formula & system & functional & remark & core-level C 1s binding-energy shift (relative to C bonded to H, 2 C and Ru in gaseous Ru(C6H6)(chd), 1.43, 1.52 and 2.16 Å from its heavy neighbours) [eV] \\
\hline
dehydrated a-SiO$_2$ surface carrying free OH groups (1.4 per nm²) alongside strained, exposed Si atoms & C atom (bonded to H, 2 C and Ru, and to Si of the surface) of intact adsorbed (benzene)(1,3-cyclohexadiene)ruthenium, adsorption density 0.69 nm⁻² & HSE06 ΔSCF on r²SCAN+rVV10 geometries & not checked against measurements; one small patch, and a learned potential made the glass; the surface is metastable, as it has a lower form & 2.05 \\